Q: What does rev-vdW-DF2 give for the reaction CH$_{2}$CH* + O* → CH$_{2}$C* + OH* on the Mo(110) surface?
A: The C-H distance in the transition state (breaking bond) is 1.56 Å, the H-O distance in the transition state (forming bond) is 1.24 Å, the magnitude of the transition state's imaginary frequency (rigid slab) is 1548 cm-1, the net Bader charge on the adsorbate in the transition state is -1.85 e and the zero-point correction to the forward barrier is -0.12 eV.